RuCu [P4/mmm] by DFT (LDA) (remark: without LO-TO splitting) -> highest zone-center phonon 265 cm⁻¹
HgO [I4/m] by DFT-PBEsol (remark: without LO-TO splitting) -> highest zone-center phonon 565 cm⁻¹